LaYCo2O6 (R32) by PBE (remark: doubtful: it includes the strain energy of another functional's geometry) → formation energy referenced to the R-3c phases of LaCoO3 and YCoO3 12.99 meV atom⁻¹